1. ZnGaSnSb3 (#44): r2SCAN + SOC (remark: The undoped crystal's own electrons and holes change the coefficient by 10 μV/K or more up to 10¹⁹ per cm³ at 300 K, up to 10²⁰ at 600 K and up to 10²⁰ at 900 K, and the second set's often at heavier doping and lower temperature too. Those values, of which some even have their sign reversed, hang on the gap, and on giving electrons and holes the same relaxation time. r2SCAN can close a real gap) Seebeck tensor component Saa at 300 K without doping -157 μV/K, Seebeck tensor component Saa at 600 K without doping -146 μV/K, Seebeck tensor component Saa at 900 K without doping -124 μV/K, intrinsic b-axis thermopower at 300 K -76 μV/K, intrinsic b-axis thermopower at 600 K -98 μV/K, intrinsic b-axis thermopower at 900 K -91 μV/K